Simulation summary

- free-standing HfO2 slab (parent phase: tetragonal P42/nmc, orientation: (101), cation layers: 6), indexed on a 3.6 × 3.6 × 5.2 Å cell, bare, doped with 1 Ce for Hf per 45 Å² cell, dopants in the outermost cation layer: one-shot HSE06 on r²SCAN+rVV10 orbitals and geometries (remark: the same calculation in r2SCAN+rVV10 missed its lab check; the doped film is only metastable) segregation energy from the film's middle (negative if favorable) -1.078 eV per Ce